When the complex formed by Ti incorporated on the Hf sublattice and H at an interstitial site in o-HfO2 in #29 (q = -2, S = 1/2, approximately C1 symmetry) is calculated with r²SCAN on HSE06 geometries (remark: the electron may be partly the host's own), the net spin on all the H atoms is 0.01 electrons, the net spin on all the Hf atoms is 0.03 electrons, the net spin on all the O atoms is 0.06 electrons and the net spin on all the Ti atoms is 0.91 electrons. When the band of the torsion of OH bonded to Si (mixed with the bend of OH bonded to In; one mode per cell) at the reacting site before the step In-O-H* + HfCl4 → In-O-HfCl3* + HCl (earlier: InMe3 binds at O-H and loses Me as CH4, then H2O replaces the grafted group's Me with OH, releasing CH4 (twice)) on low-cristobalite SiO2(101) (single-silanol coverage: 4.9 nm⁻²) (supercell cross-section 1.6 nm²) is calculated with r²SCAN+rVV10 (remark: such values missed their lab check in r2SCAN+rVV10; less sure, as it couples to atoms that were held), the harmonic wavenumber is 750 cm-1. We ran RPBE on W_4 cluster on the clean RuAl(110) surface (unreacted with the surface) (remark: the same calculation in r2SCAN+rVV10 missed its lab check) and found that its energy of the heaped or upright form less the flat-lying form is 0.98 eV. When the etch step (*Ge)Si(OH)3 + HCl(g) → *GeH + SiCl(OH)3(g) (HCl breaking the last Si-Ge back bond) on Ge(111), with one H on each top Ge atom (1.25 nm² cell) is calculated with RPBE//r²SCAN+rVV10 (remark: not checked against measurements), the adsorption energy before reaction (negative if bound) is -0.06 eV, the reaction energy (from the separated reactants to the separated products) is -0.87 eV, the reaction energy (from the separated reactants to the adsorbed products, before desorption) is -0.69 eV and the desorption energy of the gaseous product is -0.18 eV.